{"formula": "In-site-doped InAs (F-43m) with 5.6×10²⁰ Ti atoms per cm³ (3.12% of that sublattice)", "case": "q = 0 dopants in a periodic supercell, undoped-host r2SCAN+rVV10 lattice parameters, -42m site symmetry, scalar-relativistic", "xc": "LAK on r²SCAN geometries", "remark": "not checked against measurements; another form is close in energy, and other methods may prefer it", "mean energy of the majority-spin Ti d level in the conduction band (above the valence band edge) [eV]": 1.65, "bottom of the majority-spin Ti d level in the conduction band (above the valence band edge) [eV]": 1.20, "top of the majority-spin Ti d level in the conduction band (above the valence band edge) [eV]": 2.39, "filling of the majority-spin Ti d level in the conduction band [%]": 0.0, "share on Ti of the majority-spin Ti d level in the conduction band [%]": 60}